HgRhPuO6 [P-31c] by r2SCAN meta-GGA → n(Hg 5d) per atom summed over filled states 9.9, VBM-referenced center of mass of the occupied Hg 5d partial DOS -5.68 eV, n(Rh 4d) per atom summed over filled states 7.1, VBM-referenced center of mass of the occupied Rh 4d partial DOS -3.04 eV, n(Pu 6d) per atom summed over filled states 1.5, VBM-referenced center of mass of the occupied Pu 6d partial DOS -4.95 eV